Relaxed structures from a DFT study of Fe on Al's site at the As core of the 30° Shockley partial in AlAs (F-43m)

They can include metastable forms and reference structures, such as a clean host or a free molecule. Learned potentials proposed many of the starting structures, and made any amorphous part.

The defect in the dipole's cell (Al287As288Fe, net moment 5 μB), relaxed in r2SCAN:
576
Lattice="21.4726 -19.6914 0.9582 20.3661 19.6914 -0.876 0 0 16.0645" pbc="T T T"
As 12.512 9.414 -0.382
Al 14.847 10.225 -0.261
Al 28.767 10.242 -0.309
As 17.21 6.133 -0.211
As 24.183 6.133 -0.173
Al 19.532 6.946 -0.174
Al 26.491 6.953 -0.226
As 19.511 9.406 -0.189
As 26.464 9.406 -0.231
Al 21.831 10.222 -0.181
As 14.876 12.693 -0.236
Al 17.21 13.507 -0.159
Al 24.15 13.501 -0.174
Al 24.247 3.677 -0.114
As 21.835 12.681 -0.146
As 17.275 15.969 -0.072
As 24.175 15.958 -0.096
Al 15.184 0.385 0.036
Al 22.062 0.399 0.032
Al 19.611 16.805 -0.045
As 12.957 -0.494 0.092
Al 26.906 -2.866 0.229
Al 13.021 -2.913 0.307
As 29.341 -6.954 0.383
As 31.69 -3.602 0.377
Al 10.742 -6.291 0.472
Al 31.669 -6.094 0.474
As 10.778 -3.889 0.488
As 8.402 -7.012 0.599
Al 6.111 -2.895 0.718
Al 34.046 -2.837 0.816
As 6.142 -0.427 0.872
Al 3.91 0.442 0.963
As 41.271 -0.422 1.057
Al 38.975 0.414 1.114
As 34.225 -0.383 1.201
As 4.235 2.887 1.205
Al 6.603 3.678 1.266
As 6.654 6.143 1.37
Al 34.56 3.765 1.472
As 34.588 6.208 1.51
Al 9.003 6.926 1.542
As 11.433 2.796 1.639
Al 11.346 10.256 1.604
As 32.248 3.03 1.652
As 13.701 6.128 1.698
Al 29.95 7.013 1.66
As 29.939 9.455 1.68
As 9.575 -0.618 1.798
Al 13.75 3.661 1.764
Al 27.71 3.692 1.837
As 20.703 6.131 1.842
As 27.659 6.148 1.775
Al 16.03 6.946 1.782
Al 23.018 6.948 1.835
As 16.019 9.41 1.76
As 22.991 9.404 1.824
Al 18.347 10.224 1.816
Al 25.304 10.22 1.786
As 25.299 12.674 1.818
As 18.45 2.858 1.885
As 25.415 2.859 1.899
Al 20.765 3.673 1.903
As 18.364 12.687 1.851
Al 20.688 13.508 1.871
Al 23.062 16.804 1.937
As 23.255 -0.423 2.042
As 30.103 -0.426 1.971
Al 11.785 0.367 2.026
Al 25.555 0.405 2.014
As 20.74 15.969 1.956
As 16.305 -0.418 2.094
Al 18.602 0.404 2.054
As 18.76 -16.816 2.2
Al 21.079 -15.985 2.164
As 21.145 -13.526 2.244
As 21.08 -3.692 2.181
Al 16.435 -2.872 2.214
Al 23.394 -2.877 2.185
Al 32.245 0.672 2.234
Al 16.533 -12.683 2.305
Al 23.471 -12.708 2.252
As 16.533 -10.232 2.332
As 23.492 -10.246 2.281
Al 18.847 -9.418 2.285
Al 25.821 -9.434 2.323
As 18.823 -6.963 2.268
As 25.813 -6.971 2.297
Al 21.139 -6.148 2.25
As 14.147 -3.724 2.324
As 28.1 -3.688 2.276
Al 30.426 -2.849 2.321
Al 14.185 -6.171 2.359
Al 28.14 -6.152 2.367
Al 9.566 -3.004 2.416
As 30.495 -10.281 2.464
Al 11.894 -9.445 2.467
As 11.88 -7.003 2.501
As 32.839 -6.951 2.512
Al 7.241 -6.203 2.619
Al 35.184 -6.168 2.721
As 7.254 -3.758 2.679
As 35.241 -3.702 2.805
Al 7.505 0.404 2.76
Al 37.598 -2.892 2.902
As 2.833 -0.423 2.978
Al 0.546 0.42 3.029
As 37.821 -0.435 3.105
Al 35.536 0.389 3.186
As 7.814 2.822 3.266
As 35.674 2.863 3.436
Al 33.434 7.005 3.54
Al 10.193 3.577 3.581
As 10.18 6.067 3.58
As 12.512 9.411 3.636
Al 31.125 3.839 3.681
As 31.103 6.264 3.666
Al 12.509 6.93 3.684
Al 28.779 10.248 3.704
As 14.938 2.85 3.819
As 28.878 2.868 3.836
As 17.207 6.129 3.807
As 24.189 6.136 3.841
Al 19.531 6.945 3.843
Al 26.497 6.963 3.788
As 19.513 9.406 3.827
As 26.471 9.417 3.784
Al 14.845 10.227 3.757
Al 21.834 10.226 3.835
As 14.868 12.696 3.784
Al 24.164 13.51 3.841
As 21.945 2.857 3.92
Al 17.266 3.668 3.875
Al 24.248 3.68 3.9
As 21.846 12.687 3.869
Al 17.203 13.506 3.862
As 24.217 15.974 3.917
Al 22.094 0.403 4.041
Al 28.971 0.397 3.993
As 17.259 15.968 3.954
Al 19.593 16.801 3.976
As 19.8 -0.42 4.054
As 26.684 -0.424 4.057
Al 15.08 0.398 4.068
As 22.22 -16.811 4.167
Al 17.613 -15.987 4.224
Al 24.555 -15.984 4.177
As 17.612 -3.698 4.216
As 24.575 -3.698 4.215
Al 19.914 -2.874 4.182
As 12.748 -0.434 4.183
As 17.671 -13.525 4.298
As 24.627 -13.523 4.263
Al 19.989 -12.703 4.26
Al 26.964 -12.713 4.325
As 20.003 -10.243 4.29
As 26.995 -10.245 4.344
Al 22.324 -9.427 4.285
As 15.359 -6.981 4.35
As 22.307 -6.968 4.267
Al 17.664 -6.151 4.28
Al 24.631 -6.156 4.291
Al 12.961 -2.884 4.307
Al 26.895 -2.874 4.252
As 13.07 -10.249 4.444
Al 15.379 -9.428 4.355
Al 29.331 -9.432 4.447
As 29.343 -6.951 4.398
As 31.703 -3.601 4.39
Al 10.693 -6.146 4.497
Al 31.673 -6.095 4.488
As 10.649 -3.664 4.515
As 8.397 -6.994 4.614
Al 6.176 -2.898 4.729
Al 34.077 -2.868 4.813
As 6.422 -0.432 4.834
Al 4.09 0.413 4.949
Al 32.251 0.672 4.962
As 41.21 -0.425 5.093
As 34.397 -0.439 5.21
Al 38.922 0.416 5.156
As 4.265 2.871 5.211
Al 6.618 3.673 5.269
As 6.662 6.14 5.374
Al 34.577 3.764 5.466
As 34.593 6.206 5.529
Al 9.007 6.927 5.553
Al 11.346 10.259 5.619
As 11.393 2.785 5.691
As 32.28 3.006 5.653
As 13.692 6.115 5.721
Al 29.946 7.021 5.694
As 29.938 9.461 5.702
Al 13.737 3.645 5.799
Al 27.704 3.697 5.829
As 27.656 6.152 5.79
Al 16.026 6.939 5.8
Al 23.021 6.948 5.849
As 16.017 9.404 5.775
As 22.991 9.404 5.839
Al 18.346 10.221 5.832
Al 25.305 10.218 5.803
As 25.295 12.671 5.839
As 18.461 2.86 5.901
As 25.41 2.86 5.914
Al 20.774 3.675 5.918
As 20.706 6.132 5.857
As 18.367 12.683 5.864
Al 20.691 13.507 5.884
Al 23.068 16.809 5.94
As 16.329 -0.423 6.049
As 30.262 -0.372 5.985
Al 18.622 0.406 6.036
As 20.747 15.969 5.963
As 23.241 -0.425 6.073
Al 25.533 0.405 6.051
As 18.747 -16.815 6.22
Al 21.068 -15.983 6.183
As 21.08 -3.693 6.205
Al 16.44 -2.877 6.211
Al 23.393 -2.878 6.206
As 21.14 -13.523 6.261
Al 16.537 -12.684 6.322
Al 23.465 -12.7 6.269
As 23.492 -10.239 6.297
Al 18.849 -9.419 6.305
Al 25.822 -9.426 6.341
As 18.824 -6.964 6.292
As 25.819 -6.962 6.313
Al 21.139 -6.15 6.271
As 14.145 -3.716 6.293
As 28.12 -3.67 6.288
Al 30.448 -2.813 6.327
Al 11.662 0.384 6.261
As 16.535 -10.233 6.356
Al 14.189 -6.169 6.355
Al 28.149 -6.138 6.381
As 30.496 -10.281 6.476
Al 11.896 -9.449 6.453
As 11.886 -7.008 6.451
As 32.837 -6.949 6.53
Al 7.239 -6.214 6.646
Al 9.544 -3.01 6.645
Al 35.179 -6.162 6.745
As 7.235 -3.77 6.73
As 35.226 -3.693 6.844
Al 37.581 -2.881 6.929
As 2.867 -0.415 6.926
Al 0.573 0.42 7
Al 7.37 0.436 6.97
As 37.753 -0.418 7.156
As 9.545 -0.604 7.263
Al 35.46 0.452 7.27
As 7.78 2.86 7.301
As 35.663 2.901 7.465
Al 10.173 3.602 7.63
As 10.172 6.086 7.599
Al 33.428 7.013 7.555
Al 31.113 3.763 7.676
As 31.114 6.211 7.674
Al 12.506 6.937 7.704
As 12.512 9.416 7.651
Al 28.769 10.242 7.724
As 14.965 2.857 7.837
As 28.851 2.89 7.844
As 17.215 6.14 7.823
Al 26.492 6.954 7.807
As 19.514 9.409 7.844
As 26.465 9.407 7.802
Al 14.849 10.226 7.772
As 14.876 12.694 7.796
As 21.944 2.856 7.94
Al 17.282 3.683 7.89
Al 24.249 3.679 7.918
As 24.184 6.134 7.859
Al 19.538 6.95 7.858
Al 21.834 10.224 7.851
As 21.837 12.683 7.886
Al 17.211 13.507 7.874
Al 24.152 13.502 7.859
As 24.175 15.96 7.936
Al 29.033 0.447 7.95
As 17.275 15.97 7.96
Al 19.611 16.805 7.988
As 12.995 -0.458 8.146
As 19.765 -0.417 8.076
As 26.739 -0.412 8.053
Al 15.241 0.412 8.066
Al 22.069 0.4 8.063
As 22.228 -16.811 8.174
Al 17.614 -15.982 8.248
Al 24.563 -15.985 8.181
As 17.593 -3.691 8.234
As 24.586 -3.691 8.231
Al 19.901 -2.871 8.198
As 17.673 -13.523 8.317
As 24.629 -13.524 8.27
Al 19.99 -12.701 8.279
Al 26.967 -12.72 8.336
As 20.007 -10.242 8.308
Al 22.328 -9.425 8.304
As 22.314 -6.965 8.284
Al 24.636 -6.151 8.307
Al 17.653 -6.146 8.297
Al 13.022 -2.919 8.321
Al 26.906 -2.865 8.262
As 26.996 -10.25 8.358
Al 15.367 -9.42 8.371
As 15.341 -6.967 8.366
As 29.34 -6.951 8.412
As 31.69 -3.602 8.408
As 13.051 -10.228 8.462
Al 29.329 -9.43 8.459
Al 10.749 -6.299 8.506
Al 31.669 -6.093 8.505
As 10.783 -3.891 8.517
As 8.405 -7.011 8.632
Al 6.111 -2.897 8.752
Al 34.046 -2.837 8.848
As 6.157 -0.426 8.898
Al 3.918 0.443 8.994
As 41.271 -0.422 9.092
Al 38.974 0.414 9.148
As 34.224 -0.383 9.234
As 4.236 2.888 9.235
Al 6.6 3.685 9.305
As 6.653 6.149 9.399
Al 34.56 3.765 9.505
As 34.588 6.208 9.544
Al 8.999 6.944 9.571
Al 11.347 10.261 9.636
As 11.437 2.818 9.686
As 32.248 3.03 9.685
As 13.705 6.138 9.734
Al 29.951 7.016 9.693
As 29.94 9.458 9.713
As 9.613 -0.606 9.797
Al 13.759 3.674 9.811
As 27.66 6.15 9.808
Al 16.035 6.952 9.818
As 16.022 9.415 9.793
Al 18.349 10.228 9.85
Al 25.307 10.224 9.819
As 18.457 2.862 9.922
As 25.415 2.86 9.932
Al 20.771 3.677 9.937
Al 27.711 3.693 9.87
As 20.707 6.134 9.875
Al 23.021 6.951 9.868
As 22.994 9.407 9.856
As 18.366 12.69 9.884
As 25.303 12.679 9.85
Al 20.69 13.51 9.904
As 30.103 -0.426 10.004
Al 25.555 0.406 10.048
As 20.743 15.971 9.989
Al 23.066 16.805 9.971
As 16.318 -0.413 10.126
As 23.256 -0.422 10.076
Al 11.817 0.399 10.098
Al 18.612 0.408 10.083
As 18.76 -16.816 10.233
Al 21.079 -15.985 10.197
As 21.081 -3.691 10.215
Al 16.437 -2.868 10.242
Al 23.395 -2.876 10.219
As 21.145 -13.526 10.277
Al 16.534 -12.683 10.338
Al 23.47 -12.708 10.285
As 23.493 -10.246 10.314
Al 18.848 -9.417 10.318
As 18.824 -6.963 10.302
As 25.813 -6.97 10.33
Al 21.14 -6.147 10.284
As 28.1 -3.688 10.309
Al 32.245 0.672 10.267
As 16.534 -10.231 10.366
Al 25.821 -9.433 10.357
Al 14.184 -6.157 10.387
Al 28.141 -6.151 10.399
As 14.142 -3.703 10.35
Al 9.577 -3.003 10.45
Al 30.426 -2.848 10.353
As 30.493 -10.269 10.491
Al 11.895 -9.44 10.501
As 11.882 -6.995 10.539
As 32.84 -6.948 10.544
Al 7.246 -6.199 10.653
As 7.262 -3.751 10.709
Al 35.184 -6.166 10.753
As 35.241 -3.701 10.837
Al 7.517 0.418 10.784
Al 37.598 -2.891 10.935
As 2.841 -0.421 11.01
As 37.821 -0.434 11.137
Al 0.552 0.42 11.061
Al 35.535 0.389 11.219
As 7.821 2.834 11.292
As 35.674 2.863 11.469
Al 10.195 3.618 11.631
As 10.175 6.1 11.599
Al 33.434 7.008 11.573
Al 31.125 3.84 11.714
As 31.103 6.266 11.699
Al 12.509 6.939 11.721
As 12.514 9.419 11.668
Al 28.781 10.255 11.737
As 17.211 6.134 11.84
Al 26.498 6.966 11.82
As 26.473 9.42 11.817
Al 14.847 10.231 11.791
As 14.87 12.7 11.816
As 14.942 2.856 11.855
As 28.878 2.869 11.868
Al 17.265 3.673 11.91
Al 24.249 3.681 11.933
As 24.19 6.138 11.874
Al 19.534 6.949 11.876
As 19.515 9.41 11.859
Al 21.836 10.228 11.868
As 21.849 12.69 11.901
Al 17.205 13.508 11.894
Al 24.167 13.514 11.875
As 24.224 15.977 11.949
Al 28.971 0.398 12.026
As 21.946 2.858 11.955
As 17.261 15.97 11.987
Al 19.595 16.802 12.008
As 19.796 -0.418 12.09
As 26.684 -0.424 12.09
Al 15.071 0.4 12.095
Al 22.092 0.403 12.075
As 22.222 -16.811 12.199
Al 24.557 -15.985 12.211
As 17.607 -3.694 12.249
As 24.575 -3.698 12.249
Al 19.91 -2.872 12.214
As 12.759 -0.395 12.227
Al 17.614 -15.986 12.257
As 17.672 -13.525 12.33
As 24.629 -13.524 12.296
Al 19.989 -12.702 12.293
As 20.003 -10.242 12.323
Al 22.324 -9.426 12.319
As 22.307 -6.967 12.3
Al 24.631 -6.156 12.324
Al 17.662 -6.147 12.312
Al 26.895 -2.874 12.285
Al 12.96 -2.836 12.338
Al 26.965 -12.713 12.36
As 26.996 -10.245 12.377
Al 15.377 -9.421 12.386
As 15.355 -6.972 12.378
As 29.343 -6.95 12.431
As 31.703 -3.601 12.422
As 13.07 -10.246 12.477
Al 29.331 -9.43 12.481
Al 10.694 -6.121 12.532
Al 31.674 -6.094 12.521
As 8.401 -6.986 12.648
As 10.651 -3.637 12.557
Al 6.185 -2.893 12.765
Al 34.077 -2.867 12.846
As 6.442 -0.43 12.862
Al 4.106 0.411 12.98
Al 32.251 0.673 12.995
As 41.213 -0.424 13.123
As 34.396 -0.439 13.243
Al 38.923 0.417 13.188
As 4.267 2.87 13.243
Al 6.622 3.666 13.306
As 6.666 6.136 13.406
Al 34.577 3.764 13.498
As 34.593 6.207 13.56
Al 9.009 6.931 13.588
As 11.373 2.796 13.67
As 32.28 3.007 13.685
Al 29.946 7.023 13.726
As 29.938 9.463 13.734
Al 11.346 10.26 13.653
Al 13.699 3.636 13.823
As 13.694 6.115 13.751
As 27.656 6.153 13.822
Al 16.023 6.94 13.833
As 16.019 9.407 13.807
Al 25.305 10.22 13.835
As 18.457 2.86 13.934
As 25.41 2.861 13.947
Al 27.703 3.697 13.862
As 20.706 6.132 13.889
Al 23.02 6.948 13.881
As 22.992 9.405 13.872
Al 18.347 10.222 13.864
As 18.368 12.685 13.896
As 25.298 12.673 13.871
Al 20.692 13.508 13.916
As 30.262 -0.372 14.017
Al 20.769 3.675 13.951
As 20.749 15.969 13.995
Al 23.071 16.809 13.972
As 16.317 -0.419 14.085
As 23.238 -0.424 14.107
Al 18.608 0.405 14.071
Al 25.531 0.405 14.084
Al 21.07 -15.983 14.216
As 21.077 -3.692 14.237
Al 16.427 -2.871 14.243
Al 23.39 -2.878 14.239
As 18.748 -16.814 14.252
As 21.141 -13.523 14.293
Al 23.467 -12.7 14.302
As 23.493 -10.239 14.329
Al 18.848 -9.416 14.337
As 18.822 -6.961 14.323
As 25.82 -6.962 14.346
Al 21.137 -6.148 14.303
As 14.133 -3.707 14.324
As 28.121 -3.671 14.322
Fe 11.605 0.412 14.282
Al 16.537 -12.681 14.354
As 16.534 -10.23 14.386
Al 25.823 -9.427 14.375
Al 14.184 -6.155 14.384
Al 28.149 -6.139 14.415
Al 30.448 -2.814 14.36
As 30.496 -10.278 14.51
Al 11.894 -9.442 14.484
As 11.883 -7.001 14.483
As 32.838 -6.947 14.563
Al 7.241 -6.204 14.679
Al 9.547 -2.952 14.695
Al 35.18 -6.161 14.778
As 7.246 -3.762 14.765
As 35.227 -3.692 14.876
Al 37.582 -2.881 14.961
As 2.87 -0.415 14.953
Al 0.576 0.42 15.03
Al 7.396 0.409 15.019
As 37.754 -0.418 15.187
As 9.586 -0.562 15.314
Al 35.461 0.452 15.302
As 7.778 2.846 15.334
As 35.664 2.901 15.496
Al 10.177 3.585 15.622
As 10.171 6.078 15.632
Al 33.428 7.013 15.586
Al 31.113 3.763 15.707
As 31.114 6.21 15.706
Al 12.503 6.932 15.73
As 14.946 2.84 15.857
As 28.851 2.89 15.876
Al 17.26 3.672 15.918
Al 29.033 0.447 15.982
As 21.941 2.855 15.972
As 19.758 -0.417 16.111
As 26.739 -0.412 16.085
As 22.23 -16.812 16.206
Al 24.565 -15.987 16.213
Al 19.895 -2.871 16.231
Al 17.614 -15.981 16.279
As 17.673 -13.522 16.348
As 24.632 -13.526 16.302
Al 19.99 -12.701 16.311
As 20.007 -10.242 16.339
Al 22.327 -9.425 16.336
As 22.313 -6.965 16.315
Al 24.636 -6.151 16.339
Al 17.649 -6.144 16.329
As 17.588 -3.689 16.264
As 24.585 -3.691 16.262
Al 26.971 -12.724 16.368
As 26.997 -10.253 16.391
Al 15.366 -9.417 16.401
As 15.338 -6.965 16.395
As 13.05 -10.228 16.492
Al 29.331 -9.435 16.496
